Crystal & Method & Length of the newly formed W–N bond in the first product [Å] & W–N Mayer bond order in the first product (new bond) & Charge on W in the first product from Hirshfeld population analysis [e] & Length of the new H-H bond in the second product [Å] & MBO(H–H) for the new bond in product 2 \\
\hline
gas-phase protolysis WH2Cp2 + (CH3)3CNH2 → WH((CH3)3CNH)Cp2 + H2 & ωB97X-D3(BJ) & 2.05 & 1.02 & 0.31 & 0.76 & 1.00 \\